Simulation summary

Task: estimate the SOGGA result for the (112̄0) surface plane of La₃GeS₂ (P3̄m1, no. 164) (6.4 Å thick film) (remark: doubtful: it includes the strain energy of another functional's geometry).
Answer: surface energy 1.18 J/m²

Q: What does PBEsol give for the (110) surface plane of cotunnite (PbCl₂) (7.2 Å thick film)?
A: The ionization potential is 6.54 eV.

Task: estimate the HSE06 result for a neutral N vacancy (next to 1 Ga and 3 In) in In4GaAlN6 (P3) (36-atom cell, from the pure elements) (remark: doubtful: it includes the strain energy of another functional's geometry).
Answer: defect formation energy 1.90 eV

Q: What does HSE03 give for TaIr₅ (Cmmm, no. 65)?
A: The calculated band gap is 0.00 eV.

Q: What does DD-r²SCANH give for a gold dopant on an aluminum site (site 4 of 4) in kyanite (Al₂SiO₅) (1 of 8 replaced)?
A: The calculated gap between filled and empty levels is 4.075 eV, the net spin moment of the cell is 2 μB and the largest spin moment on one atom is 1.088 μB.

Task: estimate the HSEsol result for a sheet of Ta₂CrS₆ (C2/m, no. 12) (2L).
Answer: net moment 0.31 μB per atom

Q: What does r2SCAN give for Mn₂Rh₃Ge (P3̄m1, no. 164)?
A: The energy of formation is -0.58 eV per atom.

Q: What does LAK give for Tl₅Te₃ (I4/mcm, no. 140)?
A: The density of states within about 0.4 eV of the Fermi level is 0.385 states/eV per atom.

Q: What does r2SCAN give for a neutral oxygen interstitial in Pt₃Ni₅ (Cmmm, no. 65) (periodic cell with 32 atoms)?
A: The density of states within about 0.4 eV of the Fermi level is 0.986 states/eV per atom, the spin polarisation near the Fermi level is -61.63 % and the largest spin moment on one atom is 1.052 μB.

Task: estimate the PBEsol result for the (0001) surface plane of hexagonal YH₃O₃ (8.7 Å thick film).
Answer: ionization potential 5.50 eV

Task: estimate the r²SCAN+D3(BJ) result for a titanium dopant on a niobium site in NbVO₅ (C2/m, no. 12) (1 of 6 replaced) (remark: doubtful: a label or description may not fit the structure that was computed).
Answer: lattice constant a 10.16 Å, lattice constant b 3.682 Å and lattice constant c 10.79 Å

Q: What does HISS give for an iridium dopant on a tungsten site in α-WP₂ (1 of 12 replaced)?
A: The density of states within about 0.4 eV of the Fermi level is 0.162 states/eV per atom.